First-principles data

| Crystal | Space group | Case | Theory | Remark | Result |
|---|---|---|---|---|---|
| (110) β′-AuZn surface | - | 9.0 Å film | WC | doubtful: it includes the strain energy of another functional's geometry | surface energy 1.14 J/m² |
| Zn6S2Se3Te | P3m1 | - | HSE06@PBE | - | calculated widest gap near the Fermi level 1.155 eV; calculated gap between filled and empty levels 1.155 eV |
| ordered Al0.25In0.75Sb | P-43m | - | PET-OMAD-S+D3(BJ) (machine-learned potential) | - | bulk modulus 50 GPa |
| NbSiC2 | P3m1 | Ta(Nb) center (site 2 of 2), 1 in 8 | GGA-PBE | - | density of states within about 0.4 eV of the Fermi level 0.284 states/eV per atom |